Simulation summary

| Compound | Symmetry | Case | Theory | Remark | Result |
|---|---|---|---|---|---|
| KNa2VSe4 | I-42m | - | HSE06 | - | formation energy from the elements -1.06 eV/atom |
| ReTi2S2Se4 | P3m1 | - | r2SCAN+D3(BJ) | - | formation energy from the elements -0.88 eV/atom |
| Mg4CdZnS6 | #10 | - | TASK | - | CBM effective mass 0.38 m₀ |
| pyrite-type SiN2 | - | uniaxial strain ∥ [001]: +2.4%, transverse dimensions constant | HSE12 | - | calculated Eg 7.14 eV |
| Sr2CdH6 | #139 | - | SevenNet-l3i5 (machine-learned potential) | doubtful: it relaxed to a cell whose proportions differ from the given one's by over 8%; without LO-TO splitting | top zone-centre optical mode 1150 cm-1 |
| HoKSe2 | #166 | - | PET-OMat-S (machine-learned potential) | - | compression modulus 36 GPa |
| C2H10N2O5 | P21212 | at 4 GPa | HSE06+D3(BJ) | - | CBM effective mass 1.53 m₀ |
| Sr2Pd3CuBi4 | #115 | uniaxial [100] strain of -0.8% | MACE-MPA-0 (machine-learned potential) | - | energy difference ΔE with respect to the unstrained lattice 0.232 meV atom⁻¹; uniaxial normal stress (compression negative) -0.354 GPa |
| NaK3ZrSe2S2 | Cmm2 | - | PBEsol | - | compression modulus 8 GPa |
| Nb3TiSi2Sn2 | #156 | - | M06-SX | - | calculated Eg 0.00 eV |
| SrO2 | #139 | uniaxial [100] strain of -1% | HSE06 | - | calculated Eg^dir 4.596 eV; energy difference ΔE with respect to the unstrained lattice 0.607 meV atom⁻¹; uniaxial normal stress (compression negative) -1.446 GPa |
| C5H4N2O3S2 | #2 | - | HISS | - | calculated Eg^dir 3.811 eV |